Compound & Space group & System & Theory & Remark & Result & expt. \\
\hline
MgZn3O4 & P3m1 & -1% uniaxial strain along [0001] & DFT-PBEsol & doubtful: the differences between the cells may be largely numerical noise or rounding & harmonic mean of the directional hole effective masses 0.618 mₑ & - \\
Li2SrTa2O7 & I4/mmm & - & DFT-PBE & - & harmonic mean of the directional hole effective masses 1.593 mₑ & - \\
NaTaSO2 & P4/mmm & +2% biaxial strain parallel to (110) & DFT (r2SCAN) & doubtful & harmonic mean of the directional hole effective masses 0.511 mₑ & - \\
Th2CeO6 & Immm & -0.8% uniaxial strain along [001] & DFT-PBEsol & doubtful & harmonic mean of the directional hole effective masses 1.204 mₑ & - \\
In3GaAsSb3 & Cm & - & mBJ & - & harmonic mean of the directional hole effective masses 0.075 mₑ & - \\
K2AgBi & Cmcm & +0.75% uniaxial strain along [100] & DFT-PBE & - & harmonic mean of the directional hole effective masses 1.286 mₑ; E_strain 0.179 meV per atom; applied uniaxial stress (σ > 0 for tension) 0.220 GPa & - \\
Pb5CdTe6 & C2/m & - & DFT-PBEsol & doubtful: the gap is so narrow that the bands may be inverted & harmonic mean of the directional hole effective masses 0.194 mₑ & - \\
TiGe3O8 & C2/m & +2% equibiaxial strain in (010), other strain components zero & DFT-PBE & - & harmonic mean of the directional hole effective masses 1.550 mₑ & - \\
InGa2N3 & Cm & +3% biaxial strain parallel to (001) & DFT-PBEsol & - & harmonic mean of the directional hole effective masses 0.246 mₑ; E_strain 22.33 meV per atom; ⟨σ_∥⟩ (tension positive) 9.092 GPa & - \\
WMoSe2Te2 & P3m1 & -2% biaxial strain parallel to (0001) & MS2 & - & harmonic mean of the directional hole effective masses 1.647 mₑ & - \\
spinel Si3N4 & - & +1.6% equibiaxial strain in (110), other strain components zero & BLYP & doubtful & harmonic mean of the directional hole effective masses 0.753 mₑ & - \\
CdSSe4 & Pmn21 & +0.8% [100] uniaxial strain & PBE+D3(BJ) & - & harmonic mean of the directional hole effective masses 0.397 mₑ; E_strain 0.257 meV per atom; applied uniaxial stress (σ > 0 for tension) 0.375 GPa & - \\
MoSeTe & P63mc & - & PBE+D3(BJ) & - & harmonic mean of the directional hole effective masses 1.070 mₑ; modulus of rigidity (Hill average) 41.40 GPa; Young's modulus (Voigt–Reuss–Hill average) 98.71 GPa; elastic stiffness constant C11 159.2 GPa; elastic stiffness constant C12 34.42 GPa & - \\
Hf2ZrTiO8 & Cmm2 & -2% uniaxial strain along [100] & DFT-PBE & - & harmonic mean of the directional hole effective masses 2.016 mₑ; E_strain 5.926 meV per atom; applied uniaxial stress (σ > 0 for tension) -7.519 GPa & - \\
In2AlP3 & P3m1 & -0.8% [0001] uniaxial strain & DFT-PBE & - & harmonic mean of the directional hole effective masses 0.201 mₑ; E_strain 0.632 meV per atom; applied uniaxial stress (σ > 0 for tension) -0.923 GPa & - \\
Cs4BiNbCl12 & P-3m1 & - & DFT-PBE & - & harmonic mean of the directional hole effective masses 3.138 mₑ & - \\
MgTiS3 & P4mm & - & LDA+U & doubtful & harmonic mean of the directional hole effective masses 0.832 mₑ & - \\
In2TeSe & - & freestanding sheet, biaxial in-plane strain ε = +2% & DFT-PBEsol & - & harmonic mean of the directional hole effective masses 0.708 mₑ; E_strain 4.366 meV per atom; mean in-plane stress (σ_xx + σ_yy)/2 (negative in compression) 0.603 N/m & - \\
wurtzite SnC & P63mc & +1.5% biaxial strain in the (0001) plane & DFT-PBEsol & - & harmonic mean of the directional hole effective masses 0.203 mₑ; E_strain 7.151 meV per atom; ⟨σ_∥⟩ (tension positive) 4.643 GPa & - \\
Li2Co3TaO8 & R-3m & -2% [0001] uniaxial strain & DFT-PBEsol & - & harmonic mean of the directional hole effective masses 2.925 mₑ; E_strain 2.615 meV per atom; applied uniaxial stress (σ > 0 for tension) -4.085 GPa & - \\
Cs2SnBrClI4 & I4mm & - & DFT-PBE & doubtful & harmonic mean of the directional hole effective masses 0.844 mₑ & - \\
InGaAlN3 & Cm & under +3.38% shear between [001] and [010] & DFT-PBE & - & harmonic mean of the directional hole effective masses 0.358 mₑ; E_strain 4.134 meV per atom; σ_shear 3.075 GPa & - \\
In2AlB3N6 & P-6 & - & PBE+D3(BJ) & - & harmonic mean of the directional hole effective masses 2.109 mₑ & - \\
8H-SiC & P63mc & +0.8% [1-100] uniaxial strain & GFN1-xTB (tight binding) & - & harmonic mean of the directional hole effective masses 0.923 mₑ & unstrained SiC (6H, P63mc): hole mass = 1 m_e (single overall value) \\
rock-salt ZnO & Fm-3m & -1.6% biaxial strain parallel to (001) & PBE+D3(BJ) & doubtful & harmonic mean of the directional hole effective masses 0.748 mₑ & unstrained ZnO (wurtzite, P63mc): hole mass = 0.59 m_e \\
MgCdTe2 & R3m & - & DFT (LDA) & - & harmonic mean of the directional hole effective masses 0.247 mₑ & - \\
KCr3O8 & C2/m & +1% [001] uniaxial strain & DFT-PBE & doubtful & harmonic mean of the directional hole effective masses 2.571 mₑ & - \\
BaSrTi2O6 & P4mm & +1.6% [110] uniaxial strain & DFT-PBEsol & doubtful & harmonic mean of the directional hole effective masses 1.148 mₑ & - \\
Pb4SnSe3Te2 & Cm & - & PW91 & doubtful & harmonic mean of the directional hole effective masses 0.113 mₑ & - \\
YLuSi2O7 & C2 & +2% uniaxial strain along [001] & LAK & - & harmonic mean of the directional hole effective masses 2.916 mₑ & - \\
Al4Se3S & P3m1 & - & r2SCAN+D3(BJ) & - & harmonic mean of the directional hole effective masses 0.547 mₑ & - \\
NiSnO3 & R-3 & - & DFT-PBE & - & harmonic mean of the directional hole effective masses 5.368 mₑ; max. atomic spin moment m_s 1.560 μ_B & - \\